wurtzite gallium(III) nitride (space group P6_3mc, No. 186), P_N-Mn_Ga pair, charge +1, Cs but nearly C3v symmetry, local vibrational mode: the highest of 3, mainly a stretch of Mn-P, in a phonon gap | r²SCAN | share of the mode's kinetic energy (on the defect's P): 0.71 | share of the mode's kinetic energy (on a Mn 2.18 Å from the defect's P): 0.20 | share of the mode's kinetic energy (on a Ga 2.24 Å from the defect's P): 0.02 | angle of the motion from the c axis (for the defect's P): 4 degrees